First-principles data

Sc2S3 [#71] was studied in r2SCAN+rVV10, where its calculated minimum direct band gap equals 1.96 eV. As measured, Sc2S3 (Fddd) has a band gap of 2.8 eV.